First-principles data

Ag$_{2}$GeSiTe$_{4}$ (space group Fmm2), hole transport; HSE06+SOC; maximum PF/τ at 300 K 9.8 ×10¹⁰ W/(m K² s); maximum PF/τ at 600 K 33 ×10¹⁰ W/(m K² s); maximum PF/τ at 900 K 55 ×10¹⁰ W/(m K² s)
Ca2GeS4 (space group Pnma), holes; r2SCAN+SOC; maximum PF/τ at 300 K 13 ×10¹⁰ W/(m K² s); maximum PF/τ at 600 K 19 ×10¹⁰ W/(m K² s); maximum PF/τ at 900 K 20 ×10¹⁰ W/(m K² s)